First-principles data

With DD-PBE0 on HSE06 geometries, we obtain for Mg on Hf's site next to Si on Hf's site in monoclinic HfO2 (P21/c) (charge -1, spin 1/2, about C1 symmetry, nucleus: Hf with 7 O at 2.00 to 2.26 Å, 2.2 Å from the atom with the most spin) (remark: this charge is never the stable one; the isotropic part lacks core polarization) an A_iso(¹⁷⁷Hf) of -20.3 MHz and a ¹⁷⁷Hf anisotropic hyperfine parameter b (A∥ = a + 2b) of -0.64 MHz. Calculations on the W_Hf–Si_Hf pair in HfZrO4 (hafnium zirconate) (Pc) (polar orthorhombic phase, Hf and Zr in alternate (001) planes, charge 0, spin 1, about C1 symmetry, nucleus: Hf with 7 O at 2.03 to 2.30 Å, 3.74 Å from the atom with the most spin) with PBEsol on HSE06 geometries (remark: hardly checked against measurements for such a metal; the isotropic part lacks core polarization) yield an A_iso(¹⁷⁷Hf) of 3.56 MHz and a ¹⁷⁷Hf anisotropic hyperfine parameter b (A∥ = a + 2b) of 0.36 MHz.